Simulation summary

formula; symmetry; case; theory; remark; result
BP doped to 10^17.15 cm⁻³ with beryllium, grown at 1100 °C in 10^−3 bar of hydrogen with the anion chemical potential a fraction 0 of the way from the anion-poor to the anion-rich limit, and subsequently annealed at 575 °C; -; -; VASP (PBEsol); -; "log10 of the holes per cm³ 17.08; acceptor level 0.0710 eV; supersaturation -0.816 eV"
monoclinic SnTeO5; P2_1/c; -; r²SCAN+rVV10; -; "density 6.70 g/cm³; energy above competing phases 65 meV/atom; cohesive energy 4.24 eV/atom"
tetragonal SrAuSn3; I4mm; (112) face; DFT-PBE; -; surface energy 0.35 J/m2
tetragonal ThHfSb; I4/mmm; -; DFT (r2SCAN); -; volume 26.7 Å³/atom
I-copper tungsten selenide; -; -; HSE06+D3; -; volume 22.3 Å³/atom
tetragonal Ba2WMo3P4; P4_2/mcm; -; DFT-PBE; -; calculated band gap 0.00 eV
Ir(111) at 150 °C with a lattice strain of +2%; -; -; RPBE harmonic vibrations; -; "M-CO stretch of atop CO 518 cm⁻¹; C-O stretch of atop CO 2041 cm⁻¹"
Co3Si; Pm-3m; -; DFT-PBE; -; formation energy -0.25 eV/atom
rhombohedral titanium monobromide (TiBr); R-3m; -; r²SCAN+rVV10; -; volume 21.3 Å³/atom
Pa3Al; I4/mmm; -; r²SCAN+rVV10; -; "density 13.33 g/cm³; cohesive energy 6.20 eV/atom; states at Fermi level 1.56 per eV per atom"
orthorhombic Li4SiTeS3; Pnma; -; DFT (r2SCAN); -; magnetic moment 0.00 μB/atom
LiAl(CO3)2; R-3; compare: mixture; PBE against the same mixture; -; energy in PBE above the mixture of its competing phases 1 meV per atom
tetragonal Th2Ge2As; I4/mmm; -; r²SCAN+rVV10; -; "density 9.01 g/cm³; energy above competing phases 156 meV/atom; cohesive energy 5.71 eV/atom; states at Fermi level 0.44 per eV per atom"
aluminum on (110)-oriented silicon capped with 1 atomic layers of AlP; -; -; our DFT code (r²SCAN); -; electron barrier 1.03 eV
diamond (C) synthesized at 1700 °C with boron doping at a level of 10^20.4 cm⁻³; -; -; VASP (PBEsol); an upper limit; log10 of the compensating charge per cm³ 12
Mg2Cu3Ga; R-3m; -; DFT (r2SCAN); -; "density 5.89 g/cm³; energy above competing phases 12 meV/atom; cohesive energy 3.22 eV/atom; states at Fermi level 0.25 per eV per atom"
HfO2: monoclinic HfO2 with 2 F and 1 N added, and 2 O removed, in charge state −1, structure 77924c; -; -; our DFT code (PBEsol); -; energy from the start -0.37 eV
trigonal KLi5Nb6O12; P31m; -; DFT (r2SCAN); -; formation energy -2.54 eV/atom
Hf on nitride planes Al·Al·Al·Al·Al·Al on GaN at −1.6% strain, In in channel plane 2; -; -; our DFT code (LDA); planes in order from the GaN; "sheet density 23.0 10¹²/cm²; mean barrier height 1.65 eV; least buckling of a nitride plane 0.57 Å; depth of the electron gas 3.43 Å; subband splitting 1.02 eV"
BaPtP; P21/c; -; DFT (r2SCAN); -; volume 25.2 Å³/atom
rhombohedral Ni4As3Se2; R3m; (0001) face; learned potential, on a structure that it relaxed and DFT didn't; -; "adsorption energy of O by a learned potential, which relaxed the structure 2.41 eV; adsorption energy of OOH by a learned potential, which relaxed the structure 5.11 eV; adsorption energy of O less that of OOH by a learned potential, which relaxed the structure -2.69 eV"
Na2PbZn3Cl12; P-31m; -; rev-vdW-DF2; -; volume 23.4 Å³/atom
3.3-micron 4H-Al3GaN4 layer with 7E15/cm³ doping; -; -; Quantum ESPRESSO (PBE); -; "breakdown voltage 1310 V; log10 of the tunnelling current at breakdown -4.16 A/cm²; field at which electrons ionise 10⁴ times per cm 5.72 MV/cm; holes' ionisation threshold 4.21 eV"
Br/Si3/H under a tensile strain of 3% at a hole density of 1.7×10¹³ cm⁻²; -; -; Quantum ESPRESSO (PBE, charged gate); -; "Stark shift of the gap 38 meV; capacitance-equivalent thickness 1.38 nm"